DFT results

The [010] step on the (100) surface of W (space group Im-3m) (obtained from the unreconstructed stepped (301) surface with single-layer steps and 4.7 Å terraces) was studied in r2SCAN+rVV10 on rescaled PBEsol geometries (remark: such dipoles came out smaller than the few measured ones), where its step dipole moment per period (positive if it lowers the work function) equals 0.007 D.
Na and Ga co-doped wurtzite ZnO (8.33% and 8.33% of cation sites, respectively) (zero external stress, single Zn40Na4Ga4O48 SQS cell, lowest-lying free (unconstrained) switching path found, 48-f.u. cell) was studied in r2SCAN (remark: not checked against measurements), where its switching barrier equals 49.3 meV per formula unit.
Within harmonic transition-state theory on r2SCAN+rVV10//rev-vdW-DF2, the surface reaction NH3_ads → NH2_ads + H_ads on Mo(321) with 3.0 × 10¹⁴ cm⁻² of preadsorbed (CH3)3CN (lateral cell area: 1.67 nm²) (remark: the same calculation in rev-vdW-DF2 missed its lab check on clean surfaces' barriers; the layer rearranges into a lower form than its reference; the layer has a lower arrangement that the search missed; counts from the reactant's rearranged layer; the top may be too high, as its layer is in a higher form than the reactant's; the search may have missed a lower arrangement of the layer) is found to have a log10 of the forward rate constant in s⁻¹ (200 °C) of 7.2, a log10 of the forward rate constant in s⁻¹ (300 °C) of 8.2 and a log10 of the forward rate constant in s⁻¹ (400 °C) of 8.9.
Within RPBE//rev-vdW-DF2, cyclo[CH2CH2CH2CH2CH2CH2CHCH]* on Al/Cu-terminated θ CuAl2 (101) (remark: the same calculation in rev-vdW-DF2 missed its lab check) is found to have an adsorption energy (negative if bound) of 0.11 eV and a formation energy (against CH4(g) and H2(g)) of 8.18 eV.
The complex formed by a Cl-on-O substitution and a Be-on-Ga substitution in monoclinic Ga2O3 (minimum-energy configuration at every charge state) was studied in HSE06 (remark: not checked against measurements), where its lowest principal value of the elastic dipole (positive if it expands the crystal) (charge 0) equals -1.8 eV, its middle principal value of the elastic dipole (positive if it expands the crystal) (charge 0) equals -1.8 eV and its highest principal value of the elastic dipole (positive if it expands the crystal) (charge 0) equals 8.2 eV.
An O atom (bonded to 1 Ga and 3 Zn; 3.43 Å from the defect) at interstitial H (charge +1; as a hydroxyl; nearest metals Zn at 2.4 Å, Zn at 2.5 Å, Zn at 2.6 Å, Zn at 2.8 Å and Zn at 2.8 Å) in amorphous Ga-Zn oxide (Ga:Zn = 1:5) was studied in HSE06 on r2SCAN geometries (remark: such values missed their lab check; a learned potential made the glass), where its quadrupole coupling C_Q of ¹⁷O equals -4.04 MHz.
The recoil ejection of HfF from the surface of hydroxylated monoclinic HfO2(-111) (2.3 terminal and 2.3 bridging OH per nm²) with OH replaced by F at 3.1 per nm² (outward-normal kick to the whole HfF group, 5 Hf-O and 1 Hf-F bonds to the surface, Hf 1.85 Å below the highest atom, 1.31 nm² cell, 0 K) was studied in r2SCAN molecular dynamics (remark: not checked against measurements; may be off, as the trajectory didn't conserve energy well; the threshold for a recoil of one of its atoms alone could be quite different), where its threshold recoil energy (at which the Hf leaves as HfF2O) equals 22.0 eV.
An O atom (bonded to 1 In and 2 Ga; 2.99 Å from the defect) at interstitial H (charge -1; as a hydroxyl; nearest metals Ga at 2.5 Å, Ga at 2.5 Å, Ga at 2.7 Å, Ga at 2.9 Å and Zn at 2.9 Å) in amorphous indium gallium zinc oxide with an atomic ratio of In:Ga:Zn = 1:4:1 was studied in r2SCAN (remark: such values missed their lab check; a learned potential made the glass; metals trap two of the electrons, and in HSE06 such forms are almost never as stable as charge +1; includes a lasting rearrangement of the glass), where its quadrupole coupling C_Q of ¹⁷O equals 4.28 MHz and its field-gradient asymmetry η equals 0.52.